Crystal	Symmetry	System	Method	Remark	Result
single Si adatom on monolayer WSe2	-	-	rev-vdW-DF2	not checked against measurements	adsorption energy relative to the free atom (negative = bound) -1.195 eV
amorphous In-Ga oxide (In:Ga = 1:1)	-	O atom (bonded to 2 In and 1 Ga; 2.60 Å from the defect) at an O vacancy with one H 3.0 Å away (charge +1; as H on metal; the missing O was bonded to 2 In and 2 Ga; the metals nearest to the vacant site are In at 2.2 Å, Ga at 2.4 Å, Ga at 2.4 Å, In at 2.8 Å and Ga at 3.4 Å)	r2SCAN	such values missed their lab check; a learned potential made the glass	¹⁷O quadrupole coupling constant (C_Q) 5.68 MHz; asymmetry ηQ of the quadrupole coupling tensor 0.08
CH3CCH3 adsorbed on Al/Cu-terminated η2-CuAl(001) (axes b < c < a)	-	-	rev-vdW-DF2	-	minimum adsorbate–surface C–Al distance 2.08 Å; d_C–H of the adsorbed species 1.11 Å; adsorbate C–C bond length 1.53 Å
monoclinic ZrO2	P2_1/c, No. 14	Se-on-O substitution (Se_O), on O bonded to 4 Zr at 2.21 Å on average, magnetization 0 μB per cell at charge +4 and 1 μB per cell at charge +3, not the lowest-energy form at charge +3	HISS	it has rearranged away from the named sites; one charge is never the lowest (negative U); such values missed their lab check	vertical emission energy for radiative electron capture at charge state +4 0.71 eV; vertical photoionisation energy for electron release from charge state +3 5.10 eV
tetragonal (P42/nmc) Hf0.5Zr0.5O2 with Se on 1.56% of the anion sites	-	cell and ions relaxed to zero stress, single Hf16Zr16O63Se SQS cell	r2SCAN+rVV10	not checked against measurements; the tetragonal cell is distorted, and is tetragonal only on average	arithmetic mean of the Voigt and Reuss bulk moduli 170 GPa; modulus of rigidity (Hill average) 43 GPa
reaction Co(CH3N(CH2)CH2CH2N(CH3)CH3)* → Co* + CH3N(CH2)CH2CH2N(CH3)CH3* on Al/Co-terminated CoAl(110) precovered with 2.2 I per nm²	-	in-plane cell area 0.91 nm²	optB88-vdW//rev-vdW-DF2	this method puts whole depositions too far uphill	energy of reaction with all species adsorbed separately 0.53 eV
monoclinic HfO2	-	Ta-on-Hf substitution neighboring a N-on-O substitution (Ta_Hf–N_O), charge -1, spin 1/2, on the O site with 4 Hf at a mean 2.20 Å, about C1 symmetry, nucleus: O with 2 Hf at 2.03 to 2.12 Å and 1 Ta at 2.09 Å, 2.09 Å from the atom with the most spin	PBEsol on HSE06 geometries	-	¹⁷O A_iso 3.82 MHz; ¹⁷O anisotropic hfi parameter (A∥ − a)/2 -1.48 MHz; spin density integrated over the atom's Voronoi cell 0.026 electrons
[Ni(C3H4N2)3(H2O)3]2+ (solvent: water)	-	octahedral, triplet, ligand bound by 3 ring N, protonated at ring N ×3; ligand, in any protonation state: imidazole	ωB97M-V/SMD//B3LYP-D4 with no outer waters	-	E_HOMO -9.179 eV; LUMO energy level (E_LUMO, potentially a diffuse state) 0.551 eV; implicit solvation energy -692.2 kJ mol⁻¹; dipole moment relative to the centre of mass 7.09 D
N-incorporated SiO2 on the polar surfaces of 4H-SiC	-	Si atom (bonded to 4 O at 1.56 to 1.83 Å; 2.9 Å from the defect's centre; 3.4 Å into the amorphous SiO2 from the interface at the C face (000-1) of 4H-SiC) at an O vacancy (charge +2; 4.3 Å into the amorphous SiO2 from the interface at the C face (000-1) of 4H-SiC) in a stack	HSE06 ΔSCF	atoms' shifts narrowly missed their lab check; one small model of the interface; atoms move off their sites; the frozen core made Si's shifts 12% too large in test molecules; includes this model's interface dipole	Si 2p core-level shift relative to the mean binding energy inside defect-free 4H-SiC 4.89 eV
Co monomer on Cu(100) with a quarter of the first-layer atoms replaced by Sb	-	-	PBEsol	not checked against measurements; the adatom is metastable, as it's lower once it enters or rearranges the surface; it may sink or react before it hops; the added element's arrangement is assumed	exchange-mechanism migration barrier of the adatom at the surface 0.192 eV
rutile TiO2	P42/mnm	Cu on Ti's site, net spin 5 μB at charge +2 and 4 μB at charge +1, in a metastable form at charge +1	HISS	the same atoms are lower as another defect; depends on the cell's size; such values missed their lab check	vertical emission energy for radiative electron capture at charge state +2 2.04 eV
Pd diffusion along the Cu(111)/Ti-terminated TiN(111) coincidence interface	-	lattices matched 4:3 by surface cells, in-plane rotation 30°, TiN lattice strained to fit by -2.4% and -2.4%	PBEsol	the same calculation in r2SCAN missed its lab check; an idealized interface	migration energy of the substitutional palladium–copper vacancy complex along [-101] 0.73 eV; migration energy of the substitutional palladium–copper vacancy complex along [1-21] 0.73 eV
Mo3Al	Pm-3n	dissolved Na, rich limits set by the pure elements or spontaneous vacancies, ignoring other compounds	optB86b-vdW on r2SCAN geometries	the same calculation in r2SCAN missed its lab check; this route is in doubt	Q (V_Mo mechanism, equilibrium, Mo-rich, from the most stable site) 5.82 eV; equilibrium activation energy Q for diffusion via Mo vacancies in the Al-rich limit, measured from its lowest-energy site 5.30 eV
bare Pt(111)	-	ordered monolayer of the phosphonic acid C10H6F17O3P (R-PO(OH)2 → RPO3* + H2, R = 1H,1H,2H,2H-perfluorodecyl), 3 molecules per nm², 1 per cell	r2SCAN+rVV10 on rev-vdW-DF2 geometries	not checked against measurements	reaction energy per molecule relative to the uncoated surface and gas-phase molecules (negative = favorable) -0.90 eV; work function of the unfunctionalized surface 5.84 eV
one Pb atom on free-standing monolayer 1H-WSe2 with two neighbouring empty Se columns	-	where it lands, in a periodic sheet of 77 atoms	HSE06+rVV10 on r2SCAN+rVV10 geometries	-	highest occupied level relative to vacuum on the atom side -5.37 eV; lowest unoccupied eigenvalue aligned to the electrostatic vacuum potential on the atom's side -4.20 eV
Co(CO)4 adsorbed on Si-terminated CoSi2(111) precovered with 8.1 Cl per nm²	-	1.12 nm² cell	rev-vdW-DF2	this method missed its lab check on clean surfaces; the surface itself rearranges; it binds differently on the clean surface	ΔE_ads relative to the clean surface (positive = weaker adsorption) 1.55 eV
free-standing (001) slab of polar orthorhombic (Pca21) Hf0.5Zr0.5O2 with 4 cation layers	-	1 O²⁻ per 53 Å² in excess on the positive surface with an equal deficit on the negative surface, 1×2 cell, Hf and Zr occupying alternate planes, polar along c	LDA on r2SCAN+rVV10 geometries	not checked against measurements; it may have no barrier to the lower form; rough, as the bare film leaves this phase; only metastable	surface charge-pair formation energy E_f with respect to the clean film (per pair, negative when favoured) 2.078 eV
a-InGaZnO (In:Ga:Zn = 10:1:1)	-	Zn atom (bonded to 4 O; to 5 O without the defect; 3.32 Å from the defect) at an O vacancy holding one H (charge +1; as H on metal; the missing O was bonded to 3 In and 1 Zn; nearest metals In at 2.2 Å, In at 2.3 Å, Zn at 2.7 Å, In at 2.7 Å and Zn at 3.6 Å)	r2SCAN	such values missed their lab check; a learned potential made the glass; the sign means little, as η is near 1	nuclear quadrupole coupling constant C_Q of ⁶⁷Zn 20.6 MHz; asymmetry ηQ of the quadrupole coupling tensor 0.92
Nb-doped MgZnO2 (Pmc2₁), 6.25% Nb_Mg, 1.3×10²¹ cm⁻³	-	long-range-ordered alloy, regularly spaced neutral dopants, constrained to the pristine r2SCAN cell, no SO coupling	TASK on r2SCAN geometries	not checked against measurements	computed VBM-referenced mean energy of the in-gap impurity band (IB) for majority spin 3.33 eV; computed offset from the valence band maximum to the bottom of the majority-spin in-gap dopant band 3.32 eV; computed top of the spin-up (majority) in-gap impurity band, referenced to the valence band top 3.34 eV; in-gap impurity band filling (majority spin) 100 %; degree of localisation on Nb of the majority-spin impurity band in the gap 80 %; contribution from the neighbours of Nb to the impurity band in the band gap (majority spin) 14 %
amorphous Al2O3 with 7.2 F/nm²	-	ligand transfer F* + HI → I* + HF, which hands I to a top Al atom (originally bonded to 2 O and 2 F), surface area of 1.11 nm² per cell	rev-vdW-DF2//r2SCAN+rVV10	not checked against measurements; one patch of a glass that a learned potential made; the surface is metastable, as it has a lower form	E_ads of the reactant prior to reaction (more negative = stronger binding) -0.52 eV; reaction energy at infinite separation of both reactants and products 0.38 eV; ΔE from separated reactants to adsorbed products, prior to desorption 0.18 eV; reaction energy of the product desorption step 0.20 eV
β-Si3N4	-	antisite Si on the N sublattice neighboring an Al-on-Si substitution (Si_N–Al_Si), charge +1, spin 1/2, on the N site with 3 Si at a mean 1.73 Å, about C1 symmetry, nucleus: N with 3 Si at 1.72 to 1.73 Å, 3.09 Å from the atom with the most spin	PBEsol on HSE06 geometries	this charge is never the stable one	isotropic part of the nitrogen-14 hyperfine tensor 9.90 MHz; ¹⁴N anisotropic hyperfine constant b (A∥ = a + 2b) 2.29 MHz; CQ(¹⁴N) -1.89 MHz; spin density integrated over the atom's Voronoi cell 0.048 electrons
low-cristobalite SiO2(101) (single-silanol coverage: 4.9 nm⁻²)	-	band of the bend of OH bonded to Si (mixed with the Si-O stretch of OH bonded to Si; the lower in wavenumber of 2 such; one mode per cell) at the reacting site after the step O-H* + SiMe3(OMe) → O-SiMe2(OMe)* + CH4, in-plane cell area of 1.6 nm²	PBEsol	such values missed their lab check in r2SCAN+rVV10; the product may have lower forms	harmonic vibrational frequency 879 cm-1
wurtzite AlN	-	N-site vacancy neighboring a Ca-on-Al substitution (V_N–Ca_Al), in the q = 0 charge state	r2SCAN	such values missed their lab check	initial-state N 1s core-level binding energy shift relative to the pristine crystal, averaged over 2 atoms at 2.7 Å from the defect center (lower value of 2 inequivalent site types at that distance) -0.95 eV; initial-state N 1s core-level shift (CLS, binding-energy scale) from pristine bulk for one atom in the shell 2.7 Å from the defect center, higher in value of the shell's 2 site classes -0.74 eV; ΔEB(N 1s) w.r.t. perfect bulk (initial-state approx., 1 atom, 2.8 Å from defect center) 0.57 eV; initial-state EB(defective) − EB(pristine) for N 1s, averaged over 4 atoms 3.2 Å from the defect center 0.32 eV; initial-state EB(defective) − EB(pristine) for N 1s, averaged over 2 atoms 3.6 Å from the defect center 0.28 eV
breaking of the Sc-N bond in a cluster model of ScN, ScF2(H2O)-NHSc(OH)2(H2O), on reaction with HF2⁻ in the aqueous phase	-	with 3 extra explicit water molecules and 1 M etchant, route where the new group first attaches to the metal	ωB97M-V/C-PCM//B3LYP-D4	this method missed its lab check; includes the metal's uptake of water; the metal may hold too few waters; forms with a further bridge, which can be much lower, were left out	G(product complex) − G(separated reactants) at 25 °C -244.7 kJ mol⁻¹